Si<sub>2</sub>CN<sub>4</sub> (#41), As<sub>C</sub> by DD-RSH-CAM (remark: this charge state isn't settled) -> distance from the As atom to its nearest neighbour, N (charge +1) 1.70 Å, displacement of the As atom from the lattice site (charge +1) 1.19 Å, distance from the As atom to its nearest neighbour, N (charge 0) 1.65 Å, displacement of the As atom from the lattice site (charge 0) 0.68 Å, distance from the As atom to its nearest neighbour, N (charge -1) 1.69 Å, displacement of the As atom from the lattice site (charge -1) 0.78 Å
wurtzite AlN (P63mc), interstitial N, charge +2, spin 1/2, about C1 symmetry, nucleus: N with 4 Al at 1.82 to 1.91 Å, 2.84 Å from the atom with the most spin by HSE -> isotropic ¹⁴N hyperfine coupling a 5.34 MHz, axial ¹⁴N hyperfine coupling b (A∥ = a + 2b) 1.70 MHz, net spin on the atom (in its Voronoi cell) 0.030 electrons, net s spin on the atom (in its PAW sphere) 0.002 electrons, net p spin on the atom (in its PAW sphere) 0.021 electrons
a-SiO<sub>2</sub> on monolayer MoS<sub>2</sub>, Si atom (bonded to 4 O at 1.61 to 1.62 Å; 7.1 Å into the amorphous SiO2 from the interface) in a stack by PBEsol ΔSCF on HSE06+D3(BJ) geometries (remark: atoms' shifts narrowly missed their lab check; one small model of the interface; the frozen core made Si's shifts 12% too large in test molecules) -> core-level Si 2p binding-energy shift (relative to the mean line inside the amorphous SiO2) -0.08 eV, initial-state part of the Si 2p shift (relative to the mean line inside the amorphous SiO2) -0.08 eV, final-state (screening) part of the Si 2p shift (relative to the mean line inside the amorphous SiO2) 0.00 eV
the gas-phase dissociative ionization e⁻ + SnMeCl → SnCl + CH3⁺ + 2 e⁻ by PBE0-D3(BJ)//ωB97X-D3(BJ) (remark: not checked against measurements) -> thermochemical threshold energy at 0 K 12.31 eV
cobalt silicide CoSi<sub>2</sub> (#225), freestanding [100]-oriented nanowire, 1.64 nm in diameter,, wire stoichiometry Co<sub>30</sub>Si<sub>60</sub>, 90 atoms in the 1D unit cell, temperature 300 K, axial current flow by RPBE on rescaled r2SCAN geometries (remark: not checked against measurements; partly reconstructed from the ideal cut; the k-mesh may miscount a channel) -> ballistic conductance 7.00 G₀, ballistic conductance per cross-sectional area 0.249 ×10¹⁵ S/m², ratio to the bulk's ballistic conductance per area 0.317, ratio to the bulk's conductivity (at the same constant relaxation time) 0.0970
gas-phase dissociative electron attachment e⁻ + GeCl(OMe) → Ge(OMe)⁻ + Cl by CCSD(T)//ωB97X-D3(BJ) (remark: not checked against measurements) -> thermochemical threshold energy at 0 K 3.58 eV
amorphous SiO<sub>2</sub> with 4.1 OH groups/nm², surface O atom (bonded to Si, and to Ga of the adsorbate; 0.6 Å below the adsorbate-free surface's top heavy atom; one of 2 alike) beside the adsorbed product of the step O-H* + (O)2GaEt* → (O)3Ga* + C2H6 (earlier: GaEt3 binds at O-H and loses Et as C2H6, then the grafted group loses Et as C2H6 to another O-H), θ = 0.69 nm⁻² by PBEsol ΔSCF on r2SCAN+rVV10 geometries (remark: its lab check passed, but had no case like this; one small patch, and a learned potential made the glass; the surface is metastable, as it has a lower form; the product may have lower forms) -> core-level O 1s binding energy (from the vacuum level of the adsorbate-free surface, calibrated to one measured line) 537.94 eV, core-level O 1s binding-energy shift (relative to the substrate's own line) -0.22 eV
SiI<sub>3</sub> on the Si-terminated C49-TiSi<sub>2</sub>(021) surface (a < c < b) by rev-vdW-DF2 (remark: the surface itself rearranges; an adsorbate has partly split; some starts fell apart, so it may be short-lived) -> shortest bond from adsorbate Si to surface Si 2.42 Å, shortest bond from adsorbate I to surface Si 2.73 Å, shortest bond from adsorbate I to surface Ti 2.92 Å, longest I-Si bond length within the adsorbate 3.08 Å
Al (Fm-3m), cleavage through a sheet of interstitial H in the (111) plane, 7.26 H per nm² or 1 per 2 primitive cells of the plane, neutral cell, cut between atomic planes 2.30 Å apart by r2SCAN+rVV10 on r2SCAN geometries (remark: not checked against measurements) -> relaxed work of separation (both faces together) 1.487 J/m²
Si, As<sub>Si</sub>–Sn<sub>Si</sub>, charge +1, atom: Si with 3 Si at 2.35 to 2.36 Å and 1 As at 2.40 Å, 2.4 Å from the defect by PBEsol ΔSCF on r2SCAN geometries (remark: such values missed their lab check; one k-point can split like atoms by about 0.3 eV; the frozen core may make Si's shifts 10 to 20% too large) -> core-level Si 2p binding-energy shift (relative to the perfect crystal) 0.71 eV
adsorbate-free TiN(100), etch step HF(g) → F (on 1 Ti) + H (on 1 N) (HF splitting its H-F bond, starting over Ti and N), A = 1.16 nm² per surface cell by rev-vdW-DF2//r2SCAN+rVV10 (remark: not checked against measurements) -> reaction energy (from the separated reactants to the product) -1.08 eV
amorphous indium gallium zinc oxide with an atomic ratio of In:Ga:Zn = 5:1:3, O atom (bonded to 3 In; 3.15 Å from the defect) at interstitial H (charge +1; as a hydroxyl; nearest metals In at 2.6 Å, Zn at 2.6 Å, In at 2.6 Å, In at 2.6 Å and In at 2.7 Å) by HSE06 on r2SCAN geometries (remark: such values missed their lab check; a learned potential made the glass) -> quadrupole coupling C_Q of ¹⁷O -2.98 MHz
isolated neutral Os–Pt diatomic system, energies in the center-of-mass system, classical scattering by the repulsive branch of the lowest state identified by scalar-relativistic PBE0 (remark: not checked against measurements) -> momentum-transfer cross section (at 100 eV) 5.30 Å², momentum-transfer cross section (at 300 eV) 3.66 Å², momentum-transfer cross section (at 1000 eV) 2.23 Å², momentum-transfer cross section (at 3000 eV) 1.32 Å²
wz-ZnO with a cation-site Mg concentration of 33.3%, +3% biaxially strained (0001) film, disorder represented by a single Zn<sub>32</sub>Mg<sub>16</sub>O<sub>48</sub> SQS, concerted polarization flip through the flat-layered hexagonal structure by r2SCAN+rVV10 -> volume per cation site (at the transition state) 21.64 Å³, c/a ratio (at the transition state) 1.346, calculated band gap (at the transition state) 2.22 eV
SrHg<sub>2</sub> intermetallic (#191), DFT-r2SCAN optimised crystal structure by HSE06 + Boltzmann transport with a constant mean free path (remark: not checked against measurements; the lattice has imaginary phonons at 295 K in one or more functionals) -> transverse orbital magnetoresistance Δρ/ρ (averaged over three axes, with field times mean free path at 100 T nm) 1.7 %, transverse orbital magnetoresistance Δρ/ρ (averaged over three axes, with field times mean free path at 1000 T nm) 35 %, longitudinal orbital magnetoresistance Δρ/ρ (averaged over three axes, with field times mean free path at 100 T nm) 0.55 %, longitudinal orbital magnetoresistance Δρ/ρ (averaged over three axes, with field times mean free path at 1000 T nm) 10 %
3C-SiC (F-43m), As on C's site, charge +1, no free-carrier scattering, 1e20 defects/cm³ by HSE06 (partly with r2SCAN force constants) + T-matrix and Boltzmann transport (remark: the same calculation in r2SCAN missed its lab check on dopants that give free carriers) -> mean phonon-defect scattering rate from the mass change alone (2 THz) 0.38 ns⁻¹, mean phonon-defect scattering rate from the mass change alone (3 THz) 2.5 ns⁻¹, mean phonon-defect scattering rate from the mass change alone (4 THz) 12 ns⁻¹, mean phonon-defect scattering rate from the mass change alone (6 THz) 210 ns⁻¹, mean phonon-defect scattering rate from the mass change alone (8 THz) 110 ns⁻¹, mean phonon-defect scattering rate from the mass change alone (12 THz) 58 ns⁻¹